Task: estimate the r2SCAN meta-GGA result for Co3Ni4Ge4 (space group P3m1).
Answer: mean density of states in a window of roughly ±0.4 eV centred on E_F 0.809 states/eV per atom

Task: estimate the PBE+D2 result for cubic MgTi2O4 (space group Fd-3m, No. 227) (biaxial ε_∥ = -2.4%, (001) plane).
Answer: mean density of states in a window of roughly ±0.4 eV centred on E_F 0.567 states/eV per atom, energy relative to the unstrained structure 7.632 meV per atom and direction-averaged in-plane stress σ_ip (positive for tension) -4.762 GPa

Q: What does vdW-DF2 give for monoclinic ZrTaNb4N6 (space group C2/m, No. 12) (+2% biaxial strain in (100), no Poisson relaxation)?
A: The mean density of states in a window of roughly ±0.4 eV centred on E_F is 0.325 states/eV per atom.

Task: estimate the optB88-vdW result for monoclinic ZrMoSi4 (space group P2, No. 3).
Answer: mean density of states in a window of roughly ±0.4 eV centred on E_F 0.287 states/eV per atom